First-principles data

| Crystal | Symmetry | Functional | Remark | Result |
|---|---|---|---|---|
| Ni8ZnGe2 | C2/m | r²SCAN | - | interband ε2 (3 eV) 9.3; interband ε2 (5 eV) 8.5 |
| Ir₂InB | Imm2, No. 44 | r²SCAN | - | volume 14 Å³/atom |
| Mo₂SbS₂ | P2₁/m, No. 11 | r²SCAN | - | reflectance (450 nm) 44 %; reflectance (550 nm) 41 %; reflectance (633 nm) 39 %; reflectance (650 nm) 39 % |
| La6MnSb15 | Imm2 | r2SCAN+rVV10 | - | magnetisation 0.068 T; spin polarisation at Fermi level 2 % |
| Rb₂Se₅ | P2₁2₁2₁, No. 19 | r2SCAN+rVV10 | - | nearest neighbours (Se–Se) 2.34 Å; nearest neighbours (Rb–Se) 3.39 Å |
| calcium metaphosphate | C2/c, No. 15 | r²SCAN | - | electron density of states mass 0.53 m_e; effective density of conduction states at 300 K 9.7e+18 per cm³; distance to the next conduction band 1.43 eV; hole mass 3.2 m_e; hole density of states mass 5.5 m_e; effective density of valence states at 300 K 3.2e+20 per cm³ |
| Hf₂VFe₅B₂ | P4/mbm, No. 127 | r²SCAN | - | mean Bader charge (Hf) 1.57 e; mean Bader charge (V) 0.92 e; mean Bader charge (Fe) -0.50 e; mean Bader charge (B) -0.79 e |
| Sr2MnGaO5 | Ima2 | r2SCAN+U shifted to the HSE06 gap | - | refractive index at 589 nm (along a) 1.92; refractive index at 589 nm (along b) 2.05; refractive index at 589 nm (along c) 2.02 |
| YbPt | Pnma, No. 62 | r²SCAN | metallic, and in good metals electrons carry most of the heat | bulk over shear modulus 2.58; longitudinal sound speed 3.19 km/s; transverse sound speed 1.61 km/s; mean sound speed 1.81 km/s; Debye temperature 193 K; minimum lattice thermal conductivity 0.46 W/(m K) |
| CuCoBr₄ | I-4, No. 82 | r2SCAN+U+rVV10 | - | mean Bader basin volume (Cu) 13.8 Å³; mean Bader basin volume (Co) 13.2 Å³; mean Bader basin volume (Br) 35.5 Å³ |
| caesium ruthenate | Pnma, No. 62 | r²SCAN | - | bulk over shear modulus 2.27; longitudinal sound speed 2.84 km/s; transverse sound speed 1.50 km/s; mean sound speed 1.67 km/s; Debye temperature 176 K; minimum lattice thermal conductivity 0.41 W/(m K) |
| TiCr4Al | F-43m | r²SCAN | - | states at the Fermi level per eV per atom of its element (Ti 3d) 1.11; states at the Fermi level per eV per atom of its element (Cr 3d) 0.75; states at the Fermi level per eV per atom of its element (Al 3p) 0.13 |